PET-MAD-S 1.6 (machine-learned potential) predicts that the neutral V_Cd defect in Bi2SnCd (I-42d) (32-atom host supercell, chemical potentials taken from the elemental phases) has a defect formation enthalpy ΔHf of 0.94 eV.

mBEEF predicts that the neutral V_Mo defect in MoNa4N2O2 (P-1) (36-atom host supercell, chemical potentials taken from the elemental phases) (remark: doubtful: it includes the strain energy of another functional's geometry) has a defect formation enthalpy ΔHf of 6.44 eV.

r²SCAN predicts that a neutral Ge interstitial in Ge11Si (P1) (36-atom cell, Ge-rich) (remark: doubtful) has a defect formation enthalpy ΔHf of 4.48 eV.

PBEsol gives the neutral V_Ru defect (14-fold site) in Al3Ni2CoRu2 (R3m) (32-atom host supercell, chemical potentials taken from the elemental phases) a defect formation enthalpy ΔHf of 0.93 eV.

PBEsol gives the neutral C_i defect in Fe2Ge3 (P-4c2) (supercell size: 40 atoms, chemical potential limit: Ge-rich) a defect formation enthalpy ΔHf of 3.19 eV.

r2SCAN+rVV10 predicts that the neutral V_Y defect (site 1 of 2) in Y8Si5As (I-4) (28-atom host supercell, chemical potentials taken from the elemental phases) has a defect formation enthalpy ΔHf of 2.96 eV.

r2SCAN+D3(BJ) gives the neutral V_Rh defect in RhSi2 (Cmce) (supercell size: 48 atoms, chemical potential limit: Si-rich) (remark: doubtful) a defect formation enthalpy ΔHf of 1.61 eV.

PBEsol predicts that the neutral V_Cr defect in Cr2SrAs2 (I4/mmm) (25-atom host supercell, chemical potentials taken from the elemental phases) (remark: not the ground state) has a defect formation enthalpy ΔHf of 0.23 eV.

MACE-MPA-0 (machine-learned potential) gives the neutral O_i defect in AlYGe2O7 (C2) (33-atom host supercell, chemical potentials taken from the elemental phases) a defect formation enthalpy ΔHf of 1.17 eV.

HSE06 gives the neutral V_N defect (site 4 of 4) in SiGe3N4O2 (P1) (30-atom host supercell, chemical potentials taken from the elemental phases) (remark: doubtful: it includes the strain energy of another functional's geometry) a defect formation enthalpy ΔHf of 4.09 eV.

rVV10 predicts that a neutral Hf-on-V antisite in Hf2VS4Se2 (P-3m1) (36-atom cell, from the pure elements) has a defect formation enthalpy ΔHf of -1.88 eV.

PBEsol predicts that the neutral Vac_Nb defect (next to 8 Nb) in VNb3 (Fm-3m) (supercell size: 32 atoms, chemical potential limit: V-rich) has a defect formation enthalpy ΔHf of 1.74 eV.

r2SCAN+rVV10 gives a neutral Bi vacancy (site 1 of 4) in CaLa2Bi9 (P4/mmm) (24-atom cell, from the pure elements) a defect formation enthalpy ΔHf of 0.38 eV.

r²SCAN predicts that the neutral V_In defect (site 2 of 2) in GaIn2ScO6 (Cm) (30-atom host supercell, chemical potentials taken from the elemental phases) has a defect formation enthalpy ΔHf of 8.64 eV.

WC predicts that the neutral H_i defect in Au3Pt (C2/m) (supercell size: 32 atoms, chemical potential limit: Pt-rich) (remark: doubtful: it includes the strain energy of another functional's geometry) has a defect formation enthalpy ΔHf of 0.22 eV.

PBEsol gives the neutral V_Ni defect (16-fold site) in Ni3Mg (P-4m2) (supercell size: 24 atoms, chemical potential limit: Mg-rich) a defect formation enthalpy ΔHf of 1.05 eV.

PBEsol predicts that the neutral Te_i defect in Sc2Te3 (C2/m) (supercell size: 30 atoms, chemical potential limit: Te-rich) has a defect formation enthalpy ΔHf of 1.58 eV.

PBEsol predicts that the neutral V_Mo defect (next to 3 Al, 10 Mo and 1 Ti) in AlMo6Ti (C2/m) (24-atom host supercell, chemical potentials taken from the elemental phases) has a defect formation enthalpy ΔHf of 3.06 eV.

SevenNet-0 (machine-learned potential) predicts that the neutral O_i defect in AlCuPdY3Mg3 (P3) (27-atom host supercell, chemical potentials taken from the elemental phases) has a defect formation enthalpy ΔHf of -4.11 eV.

r²SCAN gives a neutral Zn-on-As antisite (4-fold site) in Ba2Pd4ZnAs3 (P-4m2) (30-atom cell, from the pure elements) a defect formation enthalpy ΔHf of 1.02 eV.

N12 predicts that the neutral Cu_Mn defect in stannite-type InMn2CuSe4 (I-42m) (32-atom host supercell, chemical potentials taken from the elemental phases) (remark: doubtful: it includes the strain energy of another functional's geometry) has a defect formation enthalpy ΔHf of 0.32 eV.

HSE06 gives the neutral Pt_Fe defect in Ni4PtFe3 (R-3m) (32-atom host supercell, chemical potentials taken from the elemental phases) (remark: doubtful: it includes the strain energy of another functional's geometry) a defect formation enthalpy ΔHf of -0.39 eV.

r2SCAN+SOC predicts that a neutral P vacancy (site 2 of 3) in In5AlP3Sb3 (Cm) (36-atom cell, from the pure elements) (remark: doubtful: it includes the strain energy of another functional's geometry) has a defect formation enthalpy ΔHf of 2.17 eV.

r2SCAN+rVV10 predicts that the neutral Sc_Nb defect in NbScSi (I4/mmm) (30-atom host supercell, chemical potentials taken from the elemental phases) (remark: doubtful: it includes the strain energy of another functional's geometry) has a defect formation enthalpy ΔHf of 0.11 eV.